Calculated properties

Formula, Space group, Case, Theory, Remark, Transition level ε(0/-) measured from the VBM [eV], Transition level ε(0/-) measured down from the CBM [eV]
cubic MgO, "Fm3̄m, No. 225", "nitrogen substituting for oxygen, total magnetic moment 1 μB for q = 0 and 0 μB for q = -1", r²SCAN, this method missed its lab check, 1.77, 3.93